ferroelectric orthorhombic hafnium dioxide, defect pair of the oxygen vacancy and a carbon dopant on an oxygen site, charge +1, spin 1/2, on the O site with 4 Hf at a mean 2.18 Å and the O site with 4 Hf at a mean 2.18 Å, about C1 symmetry, nucleus: C with 4 Hf at 2.15 to 2.44 Å, part of the defect and with the most spin; r2SCAN on HSE06 geometries (remark: this charge is never the stable one; the electron may be partly the host's own); local spin population from Voronoi analysis 0.685 electrons